First-principles data

## α-cristobalite SiO₂(101) with a single-silanol density of 4.9 nm⁻², band of the Hf-O stretch of O bonded to C and Hf (2 modes per cell) at the reacting site after the step O-H* + Hf(OMe)4 → O-Hf(OMe)3* + MeOH, 1.6 nm² cell
r2SCAN+rVV10 results
remark: the product may have lower forms
mean bond distance of the stretching bonds: 1.954 angstrom
interatomic force constant along the bond axis, from the Cartesian Hessian: 20.4 eV/Å²